TiMoGe₂Si₂ (C2), -1.2% biaxial strain in the (100) plane / PET-OMat-S (machine-learned potential) / energy relative to the unstrained cell 5.036 meV/atom / mean in-plane stress, positive in tension -4.579 GPa